{"compound": "Cs13Rb", "space_group": "R-3", "method": "DFT (r2SCAN)", "electrons per atom (filled shells, Cs 5p)": 6.0, "band centre from the Fermi level (filled shells, Cs 5p) [eV]": -11.27, "electrons per atom (filled shells, Rb 4p)": 6.0, "band centre from the Fermi level (filled shells, Rb 4p) [eV]": -13.65}